Simulation summary

According to transition-state theory on r2SCAN+rVV10, the reaction [CH3O]* + Ru(PhEt)(Et-chd) → [CH3O]Ru(PhEt)* + Et-chd (Ru(PhEt)(Et-chd) = (1-ethyl-1,4-cyclohexadiene)(ethylbenzene)ruthenium) at a full inhibitor layer of trimethoxy(propyl)silane (bound by Si(nPr)(OMe)3 → SiC5H13O2* + CH3O*; 1.7 per nm²), less one molecule per cell, on bare TiN(100) (1.78 nm² cell, gas at 10 Pa) (remark: not checked against measurements; a spectator ligand has slipped on or left its metal; from a constrained structure, not a true saddle; the separated products may be too high; with estimated vibrations) has a log10(r_net / s⁻¹) per site at 150 °C, competing reactions neglected of -25.5, a log10(r_net / s⁻¹) per site at 250 °C, competing reactions neglected of -20.6 and a log10(r_net / s⁻¹) per site at 350 °C, competing reactions neglected of -17.3. According to LAK on r2SCAN geometries, an O atom (bonded to 2 In and 1 Ga; 3.88 Å from the defect) at interstitial H (charge -1; as H on metal; nearest metals In at 1.8 Å, In at 1.9 Å, Zn at 2.8 Å, Zn at 3.0 Å and Zn at 3.3 Å) in amorphous InGaZnO4 of low density (5.24 g/cm³) (remark: such values missed their lab check; a learned potential made the glass; usually not the lowest form at this charge; includes a lasting rearrangement of the glass) has a C_Q(¹⁷O) of 4.29 MHz. At the GGA-PBEsol level, GaN with 25% cation-site Er doping in the layered-hexagonal (h-BN-type) phase, layers held planar (fully relaxed, single Ga₃₆Er₁₂N₄₈ SQS) (remark: not checked against measurements) shows an energy relative to the wurtzite-type (B4) structure of 284.1 meV per formula unit. At the r2SCAN+rVV10 level, NEt3 adsorbed on Si(100)-(2×1), with one H on each dimer atom (intact molecule, surface coverage 0.85 nm^-2) shows a deformation energy of the substrate of 0.00 eV, a distortion energy of the adsorbate, E_dist,ads of 0.02 eV, an interaction term of the adsorption energy, with adsorbate and surface in their deformed geometries of -0.40 eV and a nonlocal dispersion component of E_ads of -0.32 eV. According to r2SCAN+rVV10//rev-vdW-DF2, CH₂CO* on Pt(111) (remark: the same calculation in rev-vdW-DF2 missed its lab check on binding energies) has an adsorption free energy in the harmonic approximation at 200 °C and 10 Pa of -0.79 eV, an adsorption free energy in the harmonic approximation at 300 °C and 10 Pa of -0.52 eV and an adsorption free energy in the harmonic approximation at 400 °C and 10 Pa of -0.26 eV. At the B3LYP-D4/C-PCM level, the intermediate in the aqueous cleavage of the Hf-O bond of Hf(OH)3-OAl(OH)2(H2O) (a cluster model of doped or mixed HfO2) by HCl (3 further explicit waters, etchant at 1 mol/L, its parts already together, a path on which the metal first binds the new group; at this point: with the bond whole and a new group other than water on the metal) shows a Hf-O bond distance (bond to the leaving group) of 2.188 Å, a Hf–Cl bond distance (new bond) of 2.504 Å and an angle θ between the newly formed bond and the bond to the leaving group (LG) of 163 degrees. According to PBEsol on rescaled r2SCAN geometries, a suspended (001)-oriented film, 0.78 nm in thickness, of MoSi₂ (No. 139) (6 atomic layers, Si termination top and bottom, bulk-truncated d12(Si–Mo) = 1.29 Å, ordered F adatoms (9.7 nm⁻²) on the top face only) has a density of states at the Fermi energy per conductor atom of 0.561 states/(eV atom). At the rev-vdW-DF2 level, cyclo[C(CH₂CH₃)(SiI₂)CHCHCHCH] on Si-terminated IrSi(011) (axes b < a < c) shows a d(Si_ads–Ir_surf), shortest of 2.32 Å, a d(I_ads–Ir_surf), shortest of 3.06 Å, a d(C_ads–Si_surf), shortest of 1.94 Å, a d(C_ads–Ir_surf), shortest of 2.34 Å, a d_max(C-C) within the adsorbate of 1.57 Å and a C-Si bond length of the adsorbed species of 1.92 Å.